Calculated properties

MgPt2Al in P4/mmm / r2SCAN meta-GGA / bulk modulus: 162 GPa
TlMgO6Br in P312 / r2SCAN meta-GGA / bulk modulus: 128 GPa
Ta2NbSiC4 in P3m1 / HSE06 hybrid DFT / bulk modulus: 220 GPa
Pd3Cd in Pm-3m / DFT (PBEsol) / bulk modulus: 169 GPa
Nb10Sn7 in P-31m, on the lattice of Nb10Pb7 / r2SCAN meta-GGA / bulk modulus: 89 GPa
CaYPt2Ga in Imm2 / r2SCAN meta-GGA / bulk modulus: 104 GPa
CrLi3H6 in C2/m / r2SCAN meta-GGA / bulk modulus: 41 GPa
Bi4SSe3Te2 in R3m / PET-OMAD-S+D3(BJ) (machine-learned potential) / bulk modulus: 46 GPa
NaCl-type indium antimonide, at 1 GPa / vdW-DF3-opt2 / bulk modulus: 55 GPa [observed: InSb (zincblende, F-43m) at ambient pressure: bulk modulus 47.4 GPa]
Ni3Cd4 in R-3m / MACE-MPA-0 (machine-learned potential) / bulk modulus: 69 GPa
B5PAs4 in R3m / SevenNet-l3i5 (machine-learned potential) / bulk modulus: 130 GPa
FeRbF6 in R-3m, on the lattice of RbRuF6 / DFT (PBEsol) / bulk modulus: 10 GPa
Sn2Ni5 in P4/mmm, on the lattice of Pt5Sn2 / r2SCAN meta-GGA / bulk modulus: 28 GPa
Zn3MgSeTe3 in R3m / PET-MAD-S 1.6+D3(BJ) (machine-learned potential) / bulk modulus: 49 GPa
SnPbMgTe3 in P3m1 / BEEF-vdW / bulk modulus: 39 GPa
Au2WSe in R-3m / DFT (PBEsol) / bulk modulus: 136 GPa
CrCsSe2 in R-3m / DFT (PBEsol) / bulk modulus: 48 GPa
Cr3Mg4Al4 in Cm / PET-OMat-S (machine-learned potential) / bulk modulus: 65 GPa
SnMg2SiN4 in I-4 / MACE-MPA-0 (machine-learned potential) / bulk modulus: 140 GPa
Cu7Co in P-6m2 / SevenNet-0 (machine-learned potential) / bulk modulus: 117 GPa
NiLaO6Cl in P312 / CHGNet 0.3.0 (machine-learned potential) (remark: not the ground state) / bulk modulus: 138 GPa
NiPdFePt in P2/m / SevenNet-0 (machine-learned potential) / bulk modulus: 147 GPa
Au2PtLu3 in P4/mmm / MACE-MPA-0 (machine-learned potential) / bulk modulus: 98 GPa
IrMoTaV in F-43m / r2SCAN meta-GGA / bulk modulus: 267 GPa
Cd5S4Te in I-4 / Stillinger-Weber (force field) / bulk modulus: 57 GPa
CuCaCl6 in R-3 / SevenNet-0 (machine-learned potential) / bulk modulus: 20 GPa
SnAu3Ag in C2/c / r2SCAN meta-GGA / bulk modulus: 105 GPa
Mn7Fe2 in P-62m / PET-OMat-S (machine-learned potential) / bulk modulus: 166 GPa
Pb3Se4 in C2/m / PET-OMAD-S (machine-learned potential) / bulk modulus: 30 GPa
SnZnSe3 in R-3 / MACE-MPA-0 (machine-learned potential) / bulk modulus: 28 GPa
CuPd8 in I4/mmm / DFT (PBEsol) / bulk modulus: 201 GPa
WHfN in P4/nmm / HSE06 hybrid DFT / bulk modulus: 289 GPa